1. Al2CTe (I-42d): DD-r²SCANH computed bandgap 1.63 eV
2. ZrSe (P4/nmm): SOGGA11 (remark: doubtful: it relaxed to a cell whose proportions differ from the given one's by over 8%) computed bandgap 0.00 eV
3. V6C3N2 (C2/m): WC computed bandgap 0.00 eV
4. SrCuIrGe2 (I-4m2): vdW-DF-cx computed bandgap 0.00 eV
5. TiAl7 (Fm-3m): hybrid DFT (HSE06) computed bandgap 0.00 eV
6. CdZnHg2STe3 (Amm2): hybrid DFT (HSE06) computed bandgap 0.67 eV
7. calcium peroxide (Cmcm): DD-r²SCANH computed bandgap 6.60 eV
8. NaGaS2 (P-3m1), constrained to the NaAlS2 lattice: DFT (LDA) computed bandgap 1.42 eV
9. lithium chloride (P6_3/mmc): hybrid DFT (HSE06) computed bandgap 6.96 eV; vs expt.: LiCl (NaCl structure, Fm-3m): band gap = 9.4 eV
10. BaAlGaSe4 (Ama2): LC-ωPBE computed bandgap 8.14 eV
11. MgAs2 (P21/m): HSEsol computed bandgap 0.00 eV
12. LiScNiSi (F-43m), +2.4% (001) biaxial strain: Hartree-Fock computed bandgap 3.42 eV
13. LiCdAs (P63mc): HSE12 computed bandgap 0.69 eV
14. RhCu2In (P4/mmm): HSEsol computed bandgap 0.00 eV
15. BaAu2In2 (I4/mmm): hybrid DFT (HSE06) computed bandgap 0.00 eV
16. TaMoZn4 (F-43m), constrained to the ZrMoZn4 lattice: HSE12 computed bandgap 0.00 eV